Calculated properties

HSEsol gives Cs23AlTh12Se36 in Cm an E_f of -1.71 eV atom⁻¹.
r2SCAN+rVV10 gives K3Ir9In3Sn8 in R-3m an atomic volume of 23.7 Å^3/atom.